Calculated properties

Within DD-PBE0 on HSE06 geometries, S at the O position adjacent to a F interstitial defect in baddeleyite-type hafnium(IV) oxide (charge 0, spin 1/2, on the O site with 3 Hf at a mean 2.08 Å, about C1 symmetry, nucleus: Hf with 7 O at 2.04 to 2.24 Å, 4.08 Å from the atom with the most spin) (remark: this charge is never the stable one; the isotropic part lacks core polarization) is found to have a ¹⁷⁷Hf isotropic hyperfine parameter a_iso of 12.5 MHz and an axial part (A∥ − A_iso)/2 of the ¹⁷⁷Hf hyperfine tensor of 2.15 MHz.